| Formula | Symmetry | Case | Method | Result | experimental value |
|---|---|---|---|---|---|
| CaF2 | Fm-3m, no. 225 | +3% uniaxial strain along [001], other dimensions held | PBEsol | lowest optical phonon at the zone centre (negative if imaginary) 233.1 cm⁻¹; mean electronic relative permittivity 2.295 | unstrained CaF2 (Fm-3m): electronic permittivity = 2.056 (at visible frequencies) |
| CaCl2 | R-3m, no. 166 | - | PBE+D3(BJ) | lowest optical phonon at the zone centre (negative if imaginary) 164.1 cm⁻¹; mean electronic relative permittivity 2.816; long-wavelength refractive index (mean over directions) 1.678; birefringence (extraordinary less ordinary index) -0.073 | CaCl2 (phase not stated): refractive index = 1.52 (orthorhombic) |
| HfNb2N3 | P2/m, no. 10 | - | PET-OMat-S (machine-learned potential) | lowest optical phonon at the zone centre (negative if imaginary) -152.3 cm⁻¹ | - |
| beta-Sn3N4 | - | - | PBEsol | lowest optical phonon at the zone centre (negative if imaginary) 28.56 cm⁻¹ | - |
| Li2MgSn | Fm-3m, no. 225 | - | PET-MAD-S 1.6 (machine-learned potential) | lowest optical phonon at the zone centre (negative if imaginary) 142.0 cm⁻¹ | - |
| HfPtS4 | P2/m, no. 10 | - | PBE+D3(BJ) | lowest optical phonon at the zone centre (negative if imaginary) -82.01 cm⁻¹ | - |
| HgZnS2 | R3m | +1% biaxial strain in the (0001) plane | LDA | lowest optical phonon at the zone centre (negative if imaginary) 35.46 cm⁻¹ | - |
| NaYOS | Pmm2, no. 25 | - | PBEsol | lowest optical phonon at the zone centre (negative if imaginary) 101.2 cm⁻¹; mean electronic relative permittivity 3.806; long-wavelength refractive index (mean over directions) 1.951 | - |
| CoVSi2 | P4/mmm, no. 123 | - | PET-OMat-S (machine-learned potential) | lowest optical phonon at the zone centre (negative if imaginary) 134.4 cm⁻¹ | - |
| Cu3TeS3Cl | R3m | -0.5% biaxial strain in the (11-20) plane | PBE | lowest optical phonon at the zone centre (negative if imaginary) 53.77 cm⁻¹ | - |
| KLaHfBiO6 | F-43m, no. 216 | - | MACE-MPA-0 (machine-learned potential) | lowest optical phonon at the zone centre (negative if imaginary) -252.4 cm⁻¹ | - |
| NbSi6C7 | R3m, no. 160 | - | SevenNet-0 (machine-learned potential) | lowest optical phonon at the zone centre (negative if imaginary) 74.18 cm⁻¹ | - |
| Cd2SeTe | P3m1 | - | PBEsol | lowest optical phonon at the zone centre (negative if imaginary) 27.66 cm⁻¹ | - |
| MgCuO2 | P-6m2 | - | SevenNet-l3i5 (machine-learned potential) | lowest optical phonon at the zone centre (negative if imaginary) 190.3 cm⁻¹ | - |
| AgBiPCl | - | two-dimensional crystal, +2% biaxial strain in its plane | r²SCAN | lowest optical phonon at the zone centre (negative if imaginary) 20.76 cm⁻¹ | - |
| ZrTaCN | P4/mmm, no. 123 | - | r²SCAN | lowest optical phonon at the zone centre (negative if imaginary) 172.6 cm⁻¹ | - |
| InAs | Pa-3, no. 205 | - | revPBE | lowest optical phonon at the zone centre (negative if imaginary) 40.82 cm⁻¹ | - |
| Ba2ZnSeO6 | Fm-3m, no. 225 | on the lattice of Ba2ZnTeO6 | MACE-MPA-0 (machine-learned potential) | lowest optical phonon at the zone centre (negative if imaginary) -33.11 cm⁻¹ | - |
| ZrNbN2 | P-6m2, no. 187 | - | LDA | lowest optical phonon at the zone centre (negative if imaginary) 170.4 cm⁻¹ | - |
| marcasite FeS2 | Pnnm, no. 58 | - | PBE | lowest optical phonon at the zone centre (negative if imaginary) 216.8 cm⁻¹ | - |
| CuAu-I Ga0.5Al0.5As | - | +1% uniaxial strain along [001] | PET-OMat-S (machine-learned potential) | lowest optical phonon at the zone centre (negative if imaginary) 86.70 cm⁻¹ | - |
| Mg4H7F | Amm2, no. 38 | - | PET-MAD-S 1.6 (machine-learned potential) | lowest optical phonon at the zone centre (negative if imaginary) 121.9 cm⁻¹ | - |
| Hf5AlSiC3 | R3m, no. 160 | - | SevenNet-0 (machine-learned potential) | lowest optical phonon at the zone centre (negative if imaginary) 41.23 cm⁻¹ | - |
| In2GaSb3 | P3m1 | - | PET-OMAD-S (machine-learned potential) | lowest optical phonon at the zone centre (negative if imaginary) 34.23 cm⁻¹ | - |